transition-state theory on ωB97M-V//r2SCAN+rVV10 run on amorphous SiO2 with 4.1×10¹⁴ OH/cm², reaction O-[C3H9Si]* + Mo(NMe2)4 → O-Mo(NMe2)3* + [C3H9Si]NMe2 (Mo(NMe2)4 = tetrakis(dimethylamido)molybdenum) at a full inhibitor layer of (dimethylamino)trimethylsilane (bound by SiMe3(NMe2) + H* → SiC3H9* + C2H7N; 2.8 per nm²), in-plane cell area 1.45 nm², pressure of the gas 10 Pa (remark: not checked against measurements; its electronic state is in doubt; one patch of a glass that a learned potential made; the slab has a lower form; with estimated vibrations) finished: log10 of the net rate per site in s⁻¹ at 150 °C, ignoring competing reactions = -29.0, log10 of the net rate per site in s⁻¹ at 250 °C, ignoring competing reactions = -24.4, log10 of the net rate per site in s⁻¹ at 350 °C, ignoring competing reactions = -21.3